compound	space group	system	method	remark	result	experiment
ordered Sc$_{2}$In$_{0.5}$Al$_{0.5}$	P$\bar{6}$m2	-	HSE06	doubtful: it includes the strain energy of another functional's geometry	E$_{form}$ -0.42 eV atom⁻¹	-
BaLaPd$_{2}$Ga$_{2}$	P$\bar{3}$m1	-	PBEsol	-	compression modulus 61 GPa	-
Ti$_{2}$V$_{3}$CN$_{4}$	P$\bar{6}$m2	keeping the Ti$_{2}$Nb$_{3}$CN$_{4}$ lattice	PBEsol	-	net magnetic moment μ 0.12 μB per atom	-
Ta$_{2}$CdC	P6$_{3}$/mmc	-	r2SCAN	-	average volume per atom 15.5 A^3/atom	-
Ga3BP3Sb	Amm2	-	HSE06	-	average volume per atom 19.8 A^3/atom	-
Pb2Sn2SeTe3	R3m	+1% biaxial strain in the (0001) plane	r2SCAN+SOC	-	calculated smallest direct gap 0.384 eV	-
GaIn4BAs6	Cm	-	r2SCAN	-	highest Γ-point phonon frequency of the simulation cell 571.7 cm-1	-
diamond (C)	-	uniaxial [111] strain of -1.2%	HSE06	-	calculated smallest direct gap 6.897 eV	unstrained C (diamond, Fd-3m): smallest direct gap 7.12 eV (onset of direct absorption, natural diamond, optical absorption)
Ni$_{2}$Se	Cmcm	-	rVV10	-	average volume per atom 16.0 A^3/atom	-
BiSb$_{3}$Ge$_{2}$O$_{10}$	P1	-	PBEsol	-	harmonic average of the effective mass of holes over crystal directions 2.288 m_0; G$_{H}$ 32.83 GPa; aggregate Young's modulus Y (VRH) 83.75 GPa; highest Γ-point phonon frequency of the simulation cell 842.6 cm-1; ν (Hill average) 0.276; polycrystalline longitudinal sound velocity 4.092 km/s	-
Cd$_{4}$SSe$_{2}$Te	P$\bar{4}$m2	-	PBEsol	-	lattice parameter along the a axis 4.347 angstrom; c lattice constant 12.16 angstrom; crystal density 5.546 g cm⁻³; mean NN distance 2.627 angstrom	-
NbMoN2	Pnnm	-	PET-MAD-S 1.6 (machine-learned potential)	-	E$_{form}$ -0.87 eV atom⁻¹	-
ordered Si$_{0.5}$Ge$_{0.5}$O$_{2}$	Cc	-	r2SCAN	-	total (electronic + ionic) dielectric constant 4.3	-
HgBe$_{3}$S$_{3}$Se	R3m	uniaxial [11$\bar{2}$0] strain of +2%	HSE06	-	calculated energy band gap 2.27 eV	-
Cs6OTeS	P3m1	-	r2SCAN+D4	doubtful	harmonic average of the effective mass of holes over crystal directions 1.692 m_0	-
BaSrCa$_{2}$Ge$_{2}$	Pmn2$_{1}$	keeping the BaSrCa$_{2}$Sn$_{2}$ lattice	HLE17	-	calculated energy band gap 0.71 eV	-
NbWSe$_{4}$	P2/m	keeping the NbWS$_{4}$ lattice	HSE06	-	calculated energy band gap 0.00 eV	-
InGa$_{3}$P$_{3}$As	R3m	-	HISS	-	calculated energy band gap 2.12 eV	-
Au$_{2}$Cu$_{3}$AgIn$_{2}$	C222	-	vdW-DF2	-	average volume per atom 19.0 A^3/atom	-
Ag$_{3}$PS$_{4}$	P$\bar{4}$3m	biaxial ε$_{∥}$ = +1%, (111) plane	SOGGA11	-	lowest optical phonon frequency at Γ (imaginary shown as negative) 14.15 cm-1	-
KLiMgSe$_{2}$	I$\bar{4}$m2	-	PET-OMAD-S (machine-learned potential)	-	average volume per atom 24.5 A^3/atom	-
InPS$_{2}$Se$_{2}$	P1	-	r2SCAN	-	total (electronic + ionic) dielectric constant 9.0	-
Li$_{2}$LaBiSe$_{4}$	P2/m	-	PBEsol	-	compression modulus 41 GPa	-
VW$_{2}$C$_{2}$N	Amm2	keeping the NbW$_{2}$C$_{2}$N lattice	PBEsol	doubtful	bulk resistivity at room temperature 24.3 uOhm cm	-
BaAu2InS4	I222	-	PET-OMat-S (machine-learned potential)	-	lowest optical phonon frequency at Γ (imaginary shown as negative) 27.66 cm-1	-
NbMoSi$_{4}$	C2/m	at a pressure of 1.5 GPa	HSE06	-	calculated energy band gap 0.00 eV	-
La$_{2}$MnCoSi$_{6}$	Amm2	biaxial ε$_{∥}$ = -0.75%, (001) plane	r2SCAN	-	distance from silicon to the furthest atom in its first coordination sphere 2.300 angstrom; out-of-plane strain normal to (001) 0.524 %	-
La$_{4}$Pd$_{2}$Zn$_{3}$Ag$_{3}$	Fmm2	-	rev-vdW-DF2	doubtful: it includes the strain energy of another functional's geometry	E$_{form}$ -0.51 eV atom⁻¹	-
Pb$_{2}$MgSnTe$_{4}$	P2/m	-	r2SCAN	-	⟨d⟩ from the Te site to its 6 NNs 3.182 angstrom	-
NaMgLa2	Pmm2	-	PBEsol	-	E$_{form}$ 0.11 eV atom⁻¹	-
TiPdAu	I4mm	-0.5% biaxial strain in the (110) plane	PBEsol	without LO-TO splitting	highest optical phonon frequency at Γ 222 cm-1	-
AlB$_{2}$	P6/mmm	-	PBEsol	doubtful	elastic stiffness c44 54.46 GPa	-